Calculated properties

[PET-OMat-S (machine-learned potential)] V2Pd8NiRu [C2/m], +2.4% uniaxial strain along [010], other dimensions held (remark: without LO-TO splitting): top optical phonon = 222 cm⁻¹
[TM] ordered Hf0.5Zr0.5Mn2 [F-43m], -0.5% [110] uniaxial strain: net moment = 0.50 μB per atom